Q: What does unimolecular rate theory on CCSD(T)//PBE0-D3(BJ) give for gaseous ScBr3 (10 Pa in 100 Pa N2) (remark: the same calculation in ωB97M-V missed its lab check on main-group rates; the vapour is mostly oligomers, which may decompose faster; faster routes may be missing; the program warned about an electronic state)?
A: The log k upper limit (base 10, k in s⁻¹), total one-step unimolecular decomposition via the monomer, 100 °C is -57.1 and the log k upper limit (base 10, k in s⁻¹), total one-step unimolecular decomposition via the monomer, 200 °C is -40.9.